DFT results

r2SCAN+SOC run on Mo₃Zn (Pm3̄n, no. 223), point defect Al_{Zn}, 1/8 substitution finished: average DOS within approximately ±0.4 eV of the Fermi level = 0.619 states/eV per atom
optB88-vdW run on Co₂AuS₄ (I4₁/amd, no. 141), point defect V_{Co}⁰, periodic cell with 28 atoms finished: average DOS within approximately ±0.4 eV of the Fermi level = 0.559 states/eV per atom
PBEsol+SOC run on Cu2GeTe3 (Imm2) finished: average DOS within approximately ±0.4 eV of the Fermi level = 0.229 states/eV per atom
BEEF-vdW run on RuPt₂Al₄ (R3̄m, no. 166) finished: average DOS within approximately ±0.4 eV of the Fermi level = 0.291 states/eV per atom
r²SCAN run on ScFe₄Al₈ (I4/mmm, no. 139), point defect Sc_{Fe}⁰, periodic cell with 26 atoms finished: average DOS within approximately ±0.4 eV of the Fermi level = 0.466 states/eV per atom, spin polarization around the Fermi energy = -27.34 %, cell spin magnetic moment = 11.07 Bohr magnetons, maximum local spin moment = 2.087 Bohr magnetons
vdW-DF3-opt2 run on VWSn (I4/mmm, no. 139), point defect Ta_{V}, 1/10 substitution finished: average DOS within approximately ±0.4 eV of the Fermi level = 0.836 states/eV per atom
AM05 run on Pt₁₆BiSb (C2/m, no. 12) finished: average DOS within approximately ±0.4 eV of the Fermi level = 1.006 states/eV per atom
r²SCAN run on Fe (Fm3̄m, no. 225) (remark: doubtful) finished: average DOS within approximately ±0.4 eV of the Fermi level = 1.622 states/eV per atom
r²SCAN run on La₂Co₂GeSi (P4mm, no. 99) finished: average DOS within approximately ±0.4 eV of the Fermi level = 0.670 states/eV per atom, spin polarization around the Fermi energy = 4.60 %, maximum local spin moment = 0.739 Bohr magnetons
HISS run on Ta₂Nb₂MoP₅ (P6̄m2, no. 187), point defect Taᵢ⁰, periodic cell with 30 atoms finished: average DOS within approximately ±0.4 eV of the Fermi level = 0.271 states/eV per atom
HSE run on Pt₃Ag₅ (Cmmm, no. 65) finished: average DOS within approximately ±0.4 eV of the Fermi level = 0.331 states/eV per atom, isotropic shear modulus μ (Hill approximation) = 38.03 GPa, Hill-averaged Young's modulus = 104.5 GPa, polycrystalline Poisson's ratio ν (Hill average) = 0.374, longitudinal sound velocity vl (polycrystalline) = 3.661 km/s, polycrystalline shear wave velocity = 1.641 km/s
DFT-LDA run on La₄Ni₃Bi₈ (P4̄m2, no. 115) finished: average DOS within approximately ±0.4 eV of the Fermi level = 0.668 states/eV per atom
GGA-PBEsol run on Ni₅Ge₂ (Cccm, no. 66), point defect V_{Ge}⁰, periodic cell with 28 atoms finished: average DOS within approximately ±0.4 eV of the Fermi level = 0.860 states/eV per atom
HISS run on SrMgZn₂Ge₂ (P3̄m1, no. 164), point defect V_{Ge}⁰, periodic cell with 24 atoms finished: average DOS within approximately ±0.4 eV of the Fermi level = 0.172 states/eV per atom
GGA-PBEsol run on Ti₂MnFePt₂Al₂ (P4̄m2, no. 115), point defect Ru_{Fe}, 1/4 substitution finished: average DOS within approximately ±0.4 eV of the Fermi level = 0.464 states/eV per atom, spin polarization around the Fermi energy = 19.48 %, cell spin magnetic moment = 3.841 Bohr magnetons, maximum local spin moment = 1.505 Bohr magnetons
rev-vdW-DF2 run on ZrMo₃S₆Te₂ (P3m1, no. 156) finished: average DOS within approximately ±0.4 eV of the Fermi level = 0.229 states/eV per atom
WC run on Ta4PtNi (P4/mcc) finished: average DOS within approximately ±0.4 eV of the Fermi level = 0.893 states/eV per atom
HSE12 run on Sc2C (P-3m1) finished: average DOS within approximately ±0.4 eV of the Fermi level = 0.468 states/eV per atom
SG4 run on hexagonal GaTe, point defect Cl_{Ga}, 1/16 substitution finished: average DOS within approximately ±0.4 eV of the Fermi level = 0.199 states/eV per atom
r2SCAN+D3(BJ) run on Hf₄TaSe₁₀ (P3̄m1, no. 164) finished: average DOS within approximately ±0.4 eV of the Fermi level = 0.191 states/eV per atom
HSE run on LaY₂ScP₄ (P2/m, no. 10), point defect Sn_{P} (next to 1 La, 2 Sc and 3 Y), 1/16 substitution finished: average DOS within approximately ±0.4 eV of the Fermi level = 0.178 states/eV per atom
GGA-PBEsol run on Mg₄AgAu₅InHg (P2/m, no. 10) finished: average DOS within approximately ±0.4 eV of the Fermi level = 0.251 states/eV per atom, highest zone-center phonon frequency of the computed cell = 258.6 1/cm, mixing energy relative to Mg₄Ag₆InHg and Mg₄Au₆InHg in the P2/m structure = -12.94 meV atom⁻¹
HSE run on ScHf₅N₅ (P1̄, no. 2) finished: average DOS within approximately ±0.4 eV of the Fermi level = 0.260 states/eV per atom
r2SCAN+rVV10 run on VIrCoGa (F4̄3m, no. 216) finished: average DOS within approximately ±0.4 eV of the Fermi level = 0.386 states/eV per atom, spin polarization around the Fermi energy = 77.20 %, maximum local spin moment = 1.626 Bohr magnetons
GGA-PBEsol run on Cs₂MoBr₆ (Fm3̄m, no. 225), point defect Cl_{Br}, 1/24 substitution finished: average DOS within approximately ±0.4 eV of the Fermi level = 0.417 states/eV per atom, spin polarization around the Fermi energy = 99.41 %, cell spin magnetic moment = 8 Bohr magnetons, maximum local spin moment = 1.531 Bohr magnetons
r²SCAN run on TaFe₄Al₃ (P4/mmm, no. 123), point defect Ta_{Al}⁰ (next to 5 Al, 8 Fe and 1 Ta), periodic cell with 32 atoms (remark: doubtful: the cells may be in different spin or electronic states, so their differences needn't come from the stated change) finished: average DOS within approximately ±0.4 eV of the Fermi level = 0.590 states/eV per atom, spin polarization around the Fermi energy = -31.82 %, cell spin magnetic moment = 13.6 Bohr magnetons
HSE run on Ba₂TiFeO₆ (Fm3̄m, no. 225) finished: average DOS within approximately ±0.4 eV of the Fermi level = 0.136 states/eV per atom, spin polarization around the Fermi energy = 92.46 %, maximum local spin moment = 3.805 Bohr magnetons
v2-sregTM run on MgTi₂O₄ spinel (Fd3̄m, no. 227) finished: average DOS within approximately ±0.4 eV of the Fermi level = 0.597 states/eV per atom
PBEsol+D3 run on Cu₃PSe₄ (P4̄3m, no. 215) finished: average DOS within approximately ±0.4 eV of the Fermi level = 0.397 states/eV per atom
HSE12 run on Ir₃CuZn₄ (I4/mmm, no. 139), point defect Li_{Zn}, Li doping level: 25% finished: average DOS within approximately ±0.4 eV of the Fermi level = 0.330 states/eV per atom
rev-vdW-DF2 run on MoVS2Se2 (P-6m2), neutral V vacancy, 24-atom cell finished: average DOS within approximately ±0.4 eV of the Fermi level = 0.386 states/eV per atom, spin polarization around the Fermi energy = -0.35 %, cell spin magnetic moment = 0.388 Bohr magnetons, maximum local spin moment = 0.109 Bohr magnetons
r²SCAN run on YB (R-3m), Cl substituting for B, 1 in 14 finished: average DOS within approximately ±0.4 eV of the Fermi level = 0.597 states/eV per atom